the reaction CO* → C* + O* on Rh(211) precovered with 5.6 C per nm² (1.07 nm² cell) was studied in harmonic transition-state theory on optB88-vdW//rev-vdW-DF2 (remark: the same calculation in rev-vdW-DF2 missed its lab check on clean surfaces' barriers; the surface itself rearranges; the layer has a lower arrangement that the search missed; the layer rearranges into a lower form than its reference), where its log10 k_fwd (s⁻¹) at 200 °C equals -17.2, its log10 k_fwd (s⁻¹) at 300 °C equals -12.2, its log10 k_fwd (s⁻¹) at 400 °C equals -8.6 and its log10 of the backward rate constant in site⁻¹ s⁻¹ at 300 °C and unit coverages equals 0.7.

Within harmonic transition-state theory on optB88-vdW//rev-vdW-DF2, *CH3CH2OH → *CH2CH2OH + *H on CO*-precovered Mo(110), 10.7 CO* nm⁻² (1.12 nm² cell) (remark: the same calculation in rev-vdW-DF2 missed its lab check on clean surfaces' barriers; the barrier may be too high, as the path starts above the reactants' lowest state) is found to have a log10 k_fwd (s⁻¹) at 200 °C of -0.1, a log10 k_fwd (s⁻¹) at 300 °C of 2.0, a log10 k_fwd (s⁻¹) at 400 °C of 3.6, a log10 of the backward rate constant in site⁻¹ s⁻¹ at 300 °C and unit coverages of 4.6 and a log10 of the probability of reaction per impinging gas molecule at 300 °C, provided the layer does not block it of -12.6.